crystal, symmetry, system, theory, remark, result
tetragonal GaNaGeO4, No. 82, "neutral F_i, 35-atom simulation cell", r2SCAN, doubtful, calculated largest spacing between adjacent energy levels near the Fermi level 2.580 eV
Y2Sc4Sn3O2, I4/mmm, "(101) surface, 12.8 Å film", PBEsol, -, density of states within about 0.2 eV of the Fermi energy 0.638 states/eV per atom
NbNi2Al, P63/mmc, "Zn substituting for Al, 1 in 8", HSE06, doubtful: it includes the strain energy of another functional's geometry, substitution energy E_sub 1.06 eV
beta1-Ni3Si, -, "Pd_Ni, on 1 of 24 sublattice sites", SOGGA, -, density of states within about 0.4 eV of the Fermi energy 0.640 states/eV per atom
hexagonal BiTiSe2 (11-20), No. 187, 5.2-Å-thick slab, PBEsol+DMFT, -, calculated band-gap energy 0.00 eV
monoclinic Ga2Au2CaSr, No. 12, -, SOGGA, -, density of states within about 0.4 eV of the Fermi energy 0.536 states/eV per atom
trigonal PdBaSbO6, No. 149, -, MACE-MPA-0 (machine-learned potential), -, elastic stiffness coefficient c44 26.89 GPa; Hill-averaged Poisson ratio 0.332; polycrystalline longitudinal sound velocity 4.806 km/s; transverse acoustic velocity vT in polycrystalline form 2.410 km/s; Debye temperature from elastic constants 317.9 K
monoclinic Ni12Co5FeMn2, No. 6, -, MEAM (force field), -, cell volume per atom 11.2 Å3/atom
Ru, -, "Au_Ru, on 1 of 36 sublattice sites", BLYP, doubtful: it includes the strain energy of another functional's geometry, substitution energy E_sub 1.42 eV
tetragonal GaPtSi (100), No. 129, 10.3-Å-thick slab, HSE06, -, WF 4.71 eV
orthorhombic SiSn (001), No. 69, "5.5 Å slab, dangling bonds saturated with H", r2SCAN, -, surface energy referenced to the bulk and molecular H2 0.821 J/m²
trigonal ZnCuAs, No. 164, -, PET-MAD-S 1.6 (machine-learned potential), -, VRH shear modulus G 21.91 GPa; Hill Young's modulus EH 60.63 GPa; elastic stiffness coefficient c11 141.3 GPa; elastic stiffness coefficient c12 64.33 GPa; elastic stiffness coefficient c13 55.56 GPa; elastic stiffness coefficient c33 147.8 GPa
orthorhombic Zn2Ca2Sr3Ba5, No. 44, -, LDA, -, density of states within about 0.4 eV of the Fermi energy 1.174 states/eV per atom; Ba4CaZn–Sr4CaZn mixing energy (P4/mmm endmembers as reference) 0.189 meV/atom
monoclinic ReMoTaSe6, No. 8, "nanosheet, 1 layer thick", rVV10, -, conduction band minimum below the vacuum level 4.28 eV
GeAsSe, -, "Te_As in a sheet, on 1 of 12 sublattice sites", r2SCAN, -, calculated largest spacing between adjacent energy levels near the Fermi level 0.773 eV; calculated occupied-unoccupied gap 0.000 eV
tetragonal NiCo2Ta, No. 123, "neutral V_Ta, 32-atom simulation cell", r2SCAN, -, density of states within about 0.4 eV of the Fermi energy 0.533 states/eV per atom; spin polarisation near the Fermi level -77.61 %; total spin moment ms of the cell 11.43 Bohr magnetons; maximum site-projected spin moment 1.173 Bohr magnetons
monoclinic YS2 (001), No. 14, 11.6-Å-thick slab, r2SCAN, -, surface energy per unit area 0.75 J/m²
NbS2H, R3m, "sheet, 4 layers", r2SCAN, doubtful, conduction band minimum below the vacuum level 4.33 eV
PtB, R-3m, "Pd substituting for Pt, 1 in 14", r²SCAN+rVV10, -, density of states within about 0.4 eV of the Fermi energy 0.201 states/eV per atom
tetragonal CdK2GeSe4 (100), No. 121, 4.0-Å-thick slab, HSE06, -, average distance from each atom to its closest neighbor 2.671 angstrom; separation of the film's two opposite outermost atomic planes 2.467 angstrom; shortest interatomic distance 2.389 angstrom
hexagonal RuLa (11-20), No. 194, 7.3-Å-thick slab, HSE06, -, calculated band-gap energy 0.00 eV
monoclinic Pt4Co2Fe3, No. 12, -, EAM (force field), -, cell volume per atom 12.6 Å3/atom
T′-CuLa2O4, -, "P_O (4-fold site), on 1 of 20 sublattice sites", r2SCAN, -, substitution energy E_sub 6.92 eV
stannite Cu2CdSiTe4, I-42m, "Cr substituting for Cd, 1 in 4", DD-r²SCANH, -, calculated largest spacing between adjacent energy levels near the Fermi level 0.459 eV; calculated occupied-unoccupied gap 0.348 eV; total spin moment ms of the cell 4 Bohr magnetons; maximum site-projected spin moment 3.880 Bohr magnetons